Calculated properties

## Cd3MnSe4 (space group P-43m)
r²SCAN+rVV10 results
formation enthalpy: -0.8 eV per atom

## LaMg2Ni9 (space group R-3m)
DFT-r2SCAN results
formation enthalpy: -0.2 eV per atom

## ZrAu2Zn3 (space group P6/mmm)
DFT-r2SCAN results
formation enthalpy: -0.3 eV per atom

## RbKP3 (space group Fmmm)
r²SCAN+rVV10 results
formation enthalpy: -0.6 eV per atom